DFT results

DFT (PBEsol) run on orthorhombic SnAg3 (1 0 0) surface, 4.8 Å thick film finished: density of states within about 0.2 eV of the Fermi energy = 0.467 states/eV per atom
BLYP run on MgAl2 [P-3m1], (10-11) surface, 5.1 Å film finished: density of states within about 0.2 eV of the Fermi energy = 0.390 states/eV per atom
vdW-DF-C09 run on LiAg2Ga [Fm-3m], Cd substituting for Ag, 1 in 16 finished: density of states within about 0.4 eV of the Fermi energy = 0.265 states/eV per atom
DFT (PBEsol) run on WMoN2 [P-3m1], (10-10) surface, 4.9 Å film (remark: doubtful) finished: density of states within about 0.2 eV of the Fermi energy = 0.446 states/eV per atom
optB86b-vdW run on WP2 [C2/m] finished: density of states within about 0.4 eV of the Fermi energy = 0.324 states/eV per atom
DFT (PBEsol) run on ordered Hf0.5Ti0.5Si (1 0 0) surface [No. 31], 3.7 Å thick film finished: density of states within about 0.2 eV of the Fermi energy = 0.742 states/eV per atom
DFT (LDA) run on ordered W0.5Mo0.5Si2 (1 1 0) surface [No. 123], 6.8 Å thick film finished: density of states within about 0.2 eV of the Fermi energy = 0.618 states/eV per atom
DFT (r2SCAN) run on palladium nickel silicide (PdNiSi2) [No. 31], (0 1 0) surface, 16.1 Å thick film finished: density of states within about 0.2 eV of the Fermi energy = 0.385 states/eV per atom
DFT (LDA) run on ordered GaTe0.5Se0.5 [No. 156], two-dimensional crystal, 2-layer-thick film finished: cleavage energy E_cl = 0.16 J m-2
GFN1-xTB (tight binding) run on ordered Sn0.5Si1.5GeC [No. 160], neutral Ge vacancy defect (3-fold site), 32-atom host supercell finished: density of states within about 0.4 eV of the Fermi energy = 0.206 states/eV per atom
vdW-DF-cx run on CdPbSSe (11-20) surface [No. 160], 4.1 Å thick film finished: ionisation energy = 5.06 eV
DFT (PBE) run on platinum dibismuthide [No. 139] finished: bulk modulus B = 52 GPa
DFT (r2SCAN) run on Cs2SiCl2F4 [No. 139] (remark: doubtful: the cell and its end members may not have kept one structure) finished: excess enthalpy over a mechanical mixture of Fm-3m Cs2SiF6 and Fm-3m Cs2SiCl6 = 7.396 meV per atom
DFT (LDA) run on Al2CS [R3m], (11-20) surface, 3.4 Å film finished: conduction band minimum below the vacuum level = 2.94 eV
PET-OMat-S (machine-learned potential) run on ordered Ta0.5Nb0.5C [No. 123] finished: volume = 11.3 Å^3/atom
DFT (PBEsol) run on intermetallic CuSn4 (1 1 0) surface [No. 68], 5.6 Å thick film finished: nearest-neighbor distance averaged over all atoms = 2.662 angstrom, distance between the top and bottom atomic planes of the slab = 4.482 angstrom, minimum distance between any two atoms = 2.642 angstrom
SevenNet-l3i5 (machine-learned potential) run on B2PN [No. 115] (remark: doubtful: it relaxed to a cell whose proportions differ from the given one's by over 8%) finished: ΔH_f = -0.36 eV/atom
DFT (PBE) run on zinc-blende GaAs [F-43m], (110) surface, 22.4 Å film finished: surface energy per unit area = 0.57 J m-2; vs experiment: surface energy 0.86 J/m² (zinc-blende, (110) face)
DFT (PBE) run on BiSi2NbO8 [No. 119] finished: effective mass of electrons = 1.41 m0
DFT (PBEsol) run on cesium sodium cobalt fluoride (Cs2NaCoF6) [No. 166] finished: ΔH_f = -2.44 eV/atom
DFT (PBEsol) run on molybdenum cobalt nickel silicide (MoCoNi3Si7) [No. 160], Ge substitutional on Si (site 5 of 7), 1/21 substitution (remark: doubtful: it relaxed to a cell whose proportions differ from the given one's by over 8%) finished: substitution energy = 0.51 eV
DFT (PBE) run on calcium cobalt phosphide (CaCo2P2) [No. 139], neutral Ca vacancy defect, 25-atom host supercell finished: avg. 1NN radial relaxation around the defect (+ outward, − inward) = -0.006 angstrom, displacement d_max of the most displaced host atom = 0.024 angstrom
DFT (PBEsol) run on lanthanum yttrium tantalum oxide (LaYTa2O8) [No. 5], neutral La self-interstitial, 24-atom host supercell finished: computed largest spacing between adjacent energy levels near the Fermi level = 2.513 eV, computed energy gap between occupied and unoccupied states = 0.000 eV
PET-OMat-S+D3(BJ) (machine-learned potential) run on ordered Hf0.75Ti0.25S1.25Se0.75 [No. 156], Nb substitutional on Ti, 1/4 substitution finished: substitution energy = 1.02 eV